Simulation summary

DFT (LDA) predicts that the Rb_{Ba} defect (5-fold site) in Ba2YO3F [P4/nmm] (1 in 8) (remark: doubtful: the moment doesn't fit the electron count, so bands are partly filled on this k-mesh) has a net spin moment of the cell of 0.894 μB and a largest spin moment on one atom of 0.171 μB.

DFT-PBEsol predicts that a neutral Sb-on-Se antisite in Sb2SeTe2 [Pnma] (40-atom cell) (remark: doubtful: the moment doesn't fit the electron count, so bands are partly filled on this k-mesh) has a net spin moment of the cell of 0.749 μB and a largest spin moment on one atom of 0.250 μB.

DFT-r2SCAN predicts that the Ag_{Mo} defect in wolframite-type magnesium molybdate (25% Ag) has a net spin moment of the cell of 1 μB and a largest spin moment on one atom of 0.413 μB.

r2SCAN+rVV10 predicts that the F_{O} defect (4-fold site) in KCrS2O8 [P-3] (1 in 24) has a net spin moment of the cell of 10 μB and a largest spin moment on one atom of 2.825 μB.

DFT-r2SCAN predicts that the H_{i}^{0} defect in dolomite-type MnB2SnO6 (40-atom cell) has a net spin moment of the cell of 19 μB and a largest spin moment on one atom of 4.403 μB.

r2SCAN+D3(BJ) gives a neutral Be vacancy in BeSe [P4/nmm] (64-atom cell) (remark: doubtful: the moment doesn't fit the electron count, so bands are partly filled on this k-mesh) a net spin moment of the cell of 1.333 μB and a largest spin moment on one atom of 0.154 μB.

DFT-PBEsol predicts that a neutral Ta vacancy in LaTaN2O [Pbcm] (40-atom cell) has a net spin moment of the cell of 5 μB and a largest spin moment on one atom of 0.666 μB.

DFT-PBEsol predicts that the H_{O} defect in SrCa2TeO6 [R-3] (1 in 18) has a net spin moment of the cell of 1 μB and a largest spin moment on one atom of 0.137 μB.

DFT-PBEsol gives Sb substituting for As in CuCo2As2O8 [P-1] (1 in 8) (remark: doubtful: the cell isn't fully relaxed) a net spin moment of the cell of 26.49 μB and a largest spin moment on one atom of 2.589 μB.

SOGGA gives the Ta_{Hg} defect in zinc-blende mercury(II) selenide [F-43m] (1 in 16) (remark: doubtful: the moment doesn't fit the electron count, so bands are partly filled on this k-mesh) a net spin moment of the cell of 0.748 μB and a largest spin moment on one atom of 0.303 μB.

r2SCAN+D3(BJ)-ATM gives the In_{As}^{0} defect (site 3 of 5) in ordered In0.875Al0.125As0.625Sb0.375 [Pm] (32-atom cell) (remark: doubtful) a net spin moment of the cell of 0.233 μB and a largest spin moment on one atom of 0.032 μB.

DFT-HSE06 predicts that a neutral In vacancy in YSc2InN4 [Cmmm] (32-atom cell) has a net spin moment of the cell of 3 μB.